gaseous fluorine (F2), F atom (bonded to F; one of 2 alike), isolated molecule by RPBE ΔSCF on r²SCAN+rVV10 geometries -> core-level F 1s binding energy (from the vacuum level, calibrated to one measured line) 696.67 eV, core-level F 1s binding-energy shift (relative to F bonded to H in gaseous HF) 2.36 eV
a-SiO2 (4.1 OH/nm²), F atom (bonded to Si of the surface) of reacted BF3 (split into BF2 (on O) and F (on Si)), coverage 0.69 per nm² by r²SCAN ΔSCF on r²SCAN+rVV10 geometries (remark: its lab check passed, but had no case like this; one small patch, and a learned potential made the glass; the surface is metastable, as it has a lower form; other products may be lower) -> core-level F 1s binding energy (from the vacuum level of the adsorbate-free surface, calibrated to one measured line) 693.30 eV
O-covered Ir(111) (0.25 ML, fcc sites, 2×2), F atom (bonded to Si; one of 2 alike) of intact adsorbed SiF2, coverage 0.98 per nm² by r²SCAN ΔSCF on r²SCAN+rVV10 geometries (remark: its lab check passed, but had no case like this; a bond of the surface opens) -> core-level F 1s binding energy (from the Fermi level, calibrated to one measured line) 684.76 eV
Ru(0001) surface with a 1/4 ML p(2×2) oxygen adlayer in hcp hollow sites, F atom (bonded to 3 Ru of the surface) of reacted CF (split into CO (with O from the slab, on Ru) and F (on Ru)), coverage 0.99 per nm² by r²SCAN ΔSCF on r²SCAN+rVV10 geometries (remark: its lab check passed, but had no case like this; other products may be lower) -> core-level F 1s binding energy (from the Fermi level, calibrated to one measured line) 683.04 eV